r2SCAN predicts that Ba8Bi4O17 (P1) has a mean Bader basin volume V_Bader of Ba of 24.9 Å3, a mean Bader basin volume V_Bader of Bi of 14.7 Å3 and a mean Bader basin volume V_Bader of O of 16.0 Å3.
r2SCAN gives tetragonal CoNi₅Cu₂ (I4/mmm) a mean Bader basin volume V_Bader of Co of 10.2 Å3, a mean Bader basin volume V_Bader of Ni of 10.8 Å3 and a mean Bader basin volume V_Bader of Cu of 11.0 Å3.
r2SCAN gives triclinic Ba₂Zn₂B₆O₁₃ (P1̄) a mean Bader basin volume V_Bader of Ba of 25.3 Å3, a mean Bader basin volume V_Bader of Zn of 11.1 Å3, a mean Bader basin volume V_Bader of B of 1.4 Å3 and a mean Bader basin volume V_Bader of O of 15.3 Å3.
r2SCAN predicts that tetragonal Lu₄AsS₃ (I4/mmm) has a mean Bader basin volume V_Bader of Lu of 14.3 Å3, a mean Bader basin volume V_Bader of As of 28.7 Å3 and a mean Bader basin volume V_Bader of S of 25.2 Å3.